DFT results

[DFT (PBEsol)] α-cristobalite SiO2(101) surface with 4.9 single silanol groups per nm², band of the O-H stretch of OH bonded to Si (one mode per cell) at the reacting site before the step Ga-O-H* + HfCl4 → Ga-O-HfCl3* + HCl (earlier: GaMe3 binds at O-H and loses Me as CH4, then H2O replaces the grafted group's Me with OH, releasing CH4 (twice)), supercell cross-section 1.6 nm² (remark: not checked against measurements; another conformer than in r2SCAN+rVV10; rough, from few k-points): infrared intensity (per cell, summed over both in-plane directions) = 410 km/mol